DFT results

Gd2CuO4 in I4/mmm was studied in an independent-particle absorption spectrum (r2SCAN+U), where its maximum theoretical power conversion efficiency (PCE) of a solar absorber layer 100 nm thick equals 10.2 %.

Mg4W2O9 in C2/c was studied in an independent-particle absorption spectrum (r2SCAN+U), where its maximum theoretical power conversion efficiency (PCE) of a solar absorber layer 100 nm thick equals 8.3 %.

Within an independent-particle absorption spectrum (r2SCAN+U), Ca3Cr2O7 in Cmc21 is found to have a maximum theoretical power conversion efficiency (PCE) of a solar absorber layer 100 nm thick of 13.7 %.

LuWO₄ in P2/c was studied in an independent-particle absorption spectrum (r2SCAN+U), where its maximum theoretical power conversion efficiency (PCE) of a solar absorber layer 100 nm thick equals 5.6 %.